DFT results

| compound | space group | system | method | remark | f-electron spin density integrated over the atomic PAW sphere [electrons] |
|---|---|---|---|---|---|
| α-quartz SiO2 | - | Sb_Si defect, charge 0, spin 1/2, about C1 symmetry, nucleus: Sb with 4 O at 1.90 to 1.99 Å, part of the defect and with the most spin | HSE06 | - | 0.017 |
| monoclinic ZrO2 | P21/c | C_i defect, charge -1, spin 1/2, about C1 symmetry, nucleus: Zr with 7 O at 2.05 to 2.34 Å and 1 C at 2.47 Å, 2.47 Å from the atom with the most spin | HSE06 | this charge is never the stable one | 0.002 |